Simulation summary

formula & system & method & remark & ΔE$_{relax}$ (anion, neutral geometry → anion geometry) [eV] \\
\hline
gaseous Co(CO)(NO)(CNMe) & name: carbonyl(methyl isocyanide)(nitrosyl)cobalt & ωB97M-V//ωB97X-D3(BJ) & spin-contaminated & -0.59 \\